Computed values

Formula, Space group, Case, Method, Remark, Isotropic ⁹¹Zr hyperfine coupling a [MHz]
monoclinic zirconia, -, "Ta-Y pair (Ta_Zr–Y_Zr), charge -1, spin 1/2, about C1 symmetry, nucleus: Zr with 7 O at 2.01 to 2.31 Å, 3.93 Å from the atom with the most spin", HSE06, hardly checked against measurements for such a metal; the isotropic part is numerically unsure by about 3 MHz; the isotropic part lacks core polarization, 3.82
zirconium silicate, #141, "vacancy-vacancy pair (V_O–V_O), charge -3, spin 1/2, about C1 symmetry, nucleus: Zr with 6 O at 2.13 to 2.72 Å and 1 Zr at 3.09 Å, 3.09 Å from the atom with the most spin", HSE06, "hardly checked against measurements for such a metal; much of the isotropic part may be the PAW potential's error; the isotropic part is numerically unsure by about 3 MHz; the orbital term is left out, and may be large; the isotropic part lacks core polarization", -34.0
wurtzite aluminum nitride, #186, "Ti-Zr pair (Ti_Al–Zr_Al), charge 0, spin 1, about Cs symmetry, nucleus: Zr with 5 N at 2.03 to 2.70 Å, part of the defect, 2.81 Å from the atom with the most spin", r²SCAN on HSE06 geometries, "hardly checked against measurements for such a metal; the ground state is unsure; much of the isotropic part may be the PAW potential's error; the isotropic part is numerically unsure by about 3 MHz; the orbital term is left out, and may be large; the isotropic part lacks core polarization; in a test radical the isotropic part was over 25% off the all-electron value", 6.06
HfZrO4, Pc, "Mg on Hf's site next to Y on Hf's site, polar orthorhombic phase, Hf and Zr in alternate (001) planes, charge 0, spin 1/2, about C1 symmetry, nucleus: Zr with 7 O at 2.06 to 2.27 Å, 2.1 Å from the atom with the most spin", r²SCAN on HSE06 geometries, "a lower, rearranged state exists; the isotropic part is numerically unsure by about 3 MHz; the isotropic part lacks core polarization; in a test radical the isotropic part was over 25% off the all-electron value", 8.55
cubic yttrium oxide, -, "Hf-Zr pair (Hf_Y–Zr_Y), charge +1, spin 1/2, on the Y site with 6 O at a mean 2.28 Å and the Y site with 6 O at a mean 2.28 Å, about C1 symmetry, nucleus: Zr with 6 O at 2.11 to 2.26 Å, part of the defect and with the most spin", DD-PBE0 on HSE06 geometries, "hardly checked against measurements for such a metal; much of the isotropic part may be the PAW potential's error; the isotropic part is numerically unsure by about 3 MHz; the orbital term is left out, and may be large; the isotropic part lacks core polarization", -33.1
monoclinic hafnium oxide, #14, "Zr-Zr pair (Zr_Hf–Zr_Hf), charge -1, spin 1/2, about C1 symmetry, nucleus: Zr with 7 O at 2.10 to 2.27 Å, part of the defect, 3.29 Å from the atom with the most spin", DD-PBE0 on HSE06 geometries, "hardly checked against measurements for such a metal; much of the isotropic part may be the PAW potential's error; the isotropic part is numerically unsure by about 3 MHz; the orbital term is left out, and may be large; the isotropic part lacks core polarization", 44.6
alpha-quartz SiO2, P3221, "Zr on Si's site next to interstitial Li, charge 0, spin 1/2, about C2 symmetry, nucleus: Zr with 4 O at 1.95 to 2.08 Å, part of the defect and with the most spin", HSE06, "hardly checked against measurements for such a metal; much of the isotropic part may be the PAW potential's error; the isotropic part is numerically unsure by about 3 MHz; the orbital term is left out, and may be large; the isotropic part lacks core polarization", -242